First-principles data

gaseous SiH3(OPh)⁻, doublet, anion of: (phenoxy)silane
functional: ωB97X-D3(BJ)
remark: the ion is at best metastable
zero-point energy: 3.181 eV

gaseous HfCp(NMe2)3⁺, doublet, cation of: (cyclopentadienyl)tris(dimethylamido)hafnium
functional: ωB97X-D3(BJ)
zero-point energy: 9.017 eV

gaseous Rh(C5Me5)(C2H4)⁻, doublet, anion of: (ethylene)(pentamethylcyclopentadienyl)rhodium
functional: ωB97X-D3(BJ)
zero-point energy: 7.438 eV

gaseous Nb(NtBu)Br⁺, doublet, cation of: bromo(tert-butylimido)niobium
functional: ωB97X-D3(BJ)
zero-point energy: 3.490 eV

gaseous InMe(NH2)⁺, singlet, cation of: amido(methyl)indium
functional: ωB97X-D3(BJ)
zero-point energy: 1.658 eV
lowest harmonic wavenumber: 44 cm-1
highest harmonic wavenumber: 3691 cm-1

gaseous La(iPr-fmd)⁺, doublet, rearranged, cation of: (N,N'-diisopropylformamidinato)lanthanum
functional: ωB97X-D3(BJ)
zero-point energy: 5.908 eV

gaseous Si(SiH3)Cl2, name: dichloro(silyl)silicon
functional: ωB97X-D3(BJ)
zero-point energy: 0.785 eV
lowest harmonic wavenumber: 98 cm-1
highest harmonic wavenumber: 2269 cm-1

gaseous BMe2I⁻, doublet, anion of: iododimethylborane
functional: ωB97X-D3(BJ)
remark: the ion is at best metastable
zero-point energy: 2.074 eV